{"compound": "CaBi2O6", "space_group": "P-31m", "system": "+0.5% biaxial strain in the (0001) plane", "method": "hybrid DFT (HSE06)", "volume [Å³ per atom]": 14.8}
{"compound": "Lu₂PbF₂", "space_group": "R3̄m", "method": "r²SCAN+rVV10", "volume [Å³ per atom]": 19.4}